Calculated properties

crystal  symmetry  method  result
rhombohedral gadolinium iron boride Gd5Fe2B6  R-3m  r²SCAN  formation energy -0.41 eV per atom
tetragonal SbAs2P  P4mm  r²SCAN  interband ε2 (0.5 eV) 205; interband ε2 (0.75 eV) 250; interband ε2 (1 eV) 110; interband ε2 (1.25 eV) 52; interband ε2 (1.5 eV) 36; interband ε2 (2 eV) 28
tetragonal calcium magnesium cobalt oxide CaMg30CoO32  P4/mmm  r2SCAN+U  effective density of valence states at 300 K 1.6e+20 per cm³; distance to the next valence band of its spin 0.45 eV; distance to the valence top of the other spin 0.20 eV
orthorhombic CsAlH4  -  r²SCAN  mean Bader basin volume (Cs) 40.2 Å³; mean Bader basin volume (Al) 6.4 Å³; mean Bader basin volume (H) 17.5 Å³